Calculations on the gas-phase reaction HfF2(OH)2 → HfF(OH)2 + F with PBE0-D3(BJ) (remark: not checked against measurements) yield a ΔH_diss(298 K) of the bond of 648.2 kJ/mol and a reaction entropy at a temperature of 298 K and a pressure of 1 bar of 134 J/(mol K).
With B2GP-PLYP-D3(BJ)//ωB97X-D3(BJ), we obtain for the gas-phase dissociative electron attachment e⁻ + GaCl(NMe3) → Ga(NMe3) + Cl⁻ (remark: not checked against measurements) a 0 K thermochemical limit for the reaction of 1.30 eV.
Calculations on a surface Zr atom (bonded to 6 O, and to C of the adsorbate; 1.6 Å below the adsorbate-free surface's top heavy atom) beside the adsorbed product of the step OH* + aniline → NHPh* + H2O on hydroxylated m-ZrO2(-111) slab with 4.5 bridge-bonded OH per nm² of surface (coverage 0.75 × 10¹⁴ cm⁻²) with r2SCAN ΔSCF on r2SCAN+rVV10 geometries (remark: its lab check passed, but had no case like this; its calibration, in a metal, may not carry over; the product may have lower forms; less sure for a transition metal in a compound) yield a Zr 3d5/2 BE (vs. E_vac of the adsorbate-free surface, one-point calibration to experiment) of 185.76 eV.
With PBE0-D3(BJ)//ωB97X-D3(BJ), we obtain for the gas-phase dissociative electron attachment e⁻ + CoOCl → CoCl⁻ + O (remark: not checked against measurements) a 0 K thermochemical limit for the reaction of 2.69 eV.
Calculations on a F–vacancy defect pair (F_O–Vac_O) in alpha-alumina (R-3c) (charge 0, spin 1/2, about C1 symmetry, nucleus: O with 4 Al at 1.84 to 1.98 Å, 3.79 Å from the atom with the most spin) with HSE06 hybrid DFT yield a principal component of A(¹⁷O) with the smallest absolute value of -28.8 MHz, a ¹⁷O A-tensor eigenvalue of intermediate magnitude of -28.9 MHz, a largest-magnitude principal value of the ¹⁷O hyperfine tensor of -37.2 MHz and a core-polarization contribution to the ¹⁷O isotropic hyperfine coupling constant of 1.55 MHz.
Calculations on the step edge parallel to [011] between (100) terraces of cubic rhodium (Fm-3m) (no reconstruction, monolayer-high, from the (3 -1 1) vicinal surface with 4.0 Å wide terraces) with GGA-PBEsol (remark: such dipoles came out smaller than the few measured ones) yield a dipole moment per step-edge period μ_step (positive for a work function decrease) of 0.097 D.
With r2SCAN meta-GGA, we obtain for titanium-doped HfO2 in the polar Pca2_1 phase, Ti on 6.25% of cation sites ((001) thin film, in-plane biaxial strain -2%, one Hf30Ti2O64 quasirandom supercell, homogeneous ferroelectric switching with the path passing through the tetragonal polymorph) (remark: not checked against measurements) a switching barrier Eb of 92.9 meV per formula unit, an energy of the switched state referenced to the as-built state, dopants staying on the same sites of 2.1 meV per formula unit and a half of the polarisation reversal 2P_s along the c-axis of 59.5 μC/cm2.
With harmonic transition-state theory on RPBE//rev-vdW-DF2, we obtain for Pt(PF3)3(ads) → Pt(PF3)2(ads) + PF3(ads) on PtSi(011) with Si termination, axes b < a < c a log10(kf/s⁻¹) at 200 °C of 9.9, a log10(kf/s⁻¹) at 300 °C of 10.5, a log10(kf/s⁻¹) at 400 °C of 11.0 and a log10(k_rev/s⁻¹) at 300 °C, per site at unit coverages of 9.3.
With optB88-vdW//rev-vdW-DF2, we obtain for the cyclic fragment cyclo[CH(SiCl3)CHCHCHCH] on the Si-terminated IrSi(011) slab (cell axes b < a < c) (remark: the same calculation in rev-vdW-DF2 missed its lab check) a binding energy to the surface (negative if bound) of -1.73 eV and a formation energy relative to HCl(g), SiH4(g), CH4(g) and H2(g) of 1.59 eV.
With scalar-relativistic r2SCAN, we obtain for the isolated neutral In–Pt diatomic system (most stable electronic state found within the spin-unrestricted approach) (remark: spin-contaminated, so the true ground state's may differ) a net number of unpaired spins at a separation of 0.45 Å of 1 and a net number of unpaired spins at a separation of 0.5 Å of 1.
Calculations on the aqueous cleavage of the Si-N bond of Si(OSi(OH)3)(OH)2-NHSiH3 (a cluster model of nitride with silica on it) by water (3 additional explicit water molecules, pure water, associative pathway, not the lowest one found) with ωB97M-V/C-PCM//B3LYP-D4 (remark: this method missed its lab check; ωB97M-V's Si-N barriers are far below those from measured etch rates) yield a maximum Gibbs energy rise from the reactants or any minimum to a later transition state at 25 °C of 84.9 kJ/mol.
Calculations on an O atom (bonded to 1 In, 1 Ga and 2 Zn; to 2 In, 1 Ga and 1 Zn without the defect; 2.98 Å from the defect) at interstitial H (charge -1; as H on metal; nearest metals Zn at 1.6 Å, In at 2.0 Å, Zn at 2.5 Å, Zn at 2.5 Å and Ga at 3.0 Å) in InGaZnO4 in the amorphous state with LAK on r2SCAN geometries (remark: such values missed their lab check; a learned potential made the glass; usually not the lowest form at this charge) yield a nuclear quadrupole coupling constant C_Q of ¹⁷O of -2.31 MHz.